DFT results

| compound | system | functional | remark | activation energy Ea with respect to the adsorbed reactant state [eV] | transition state energy ETS referenced to the free reactants [eV] | energy barrier for the back reaction from the adsorbed product complex [eV] |
|---|---|---|---|---|---|---|
| α-cristobalite SiO2(101) surface with 4.9 single silanols/nm² | etch step (*CH2)SiF3 + H2O(g) → *CH3 + SiF3(OH)(g) (H2O breaking the last Si-C back bond), periodic slab with a lateral area of 1.63 nm² | HSE06-D3(BJ)//r2SCAN+rVV10 with a ωB97M-V cluster correction | r2SCAN+rVV10 missed its lab check on barriers | 2.15 | 1.58 | 2.89 |